diffusion of the interstitial C along the (112)[1-10] symmetric tilt grain boundary in C11b WSi2; DFT-PBEsol (remark: not checked against measurements); segregation energy from the same defect in bulk WSi2 (negative if bound) -2.30 eV
diffusion of the interstitial C along the coincidence interface of tetragonal WSi2(110) with Ti-terminated TiN(111), domain-matched at 4:9 surface unit cells, 0.2° twist, TiN carrying strains of 1.2% and 0.4%; DFT-PBEsol (remark: the same calculation in r2SCAN missed its lab check; an idealized interface); segregation energy from the same defect in bulk WSi2 (negative if bound) -3.59 eV